Computed values

Formula, Symmetry, Theory, Result
Cr2AlO4, I41/amd, HSEsol, computed band gap Eg 0.0 eV
GeSi₂, P3m1, GFN1-xTB (tight binding), V/N 23 A^3/atom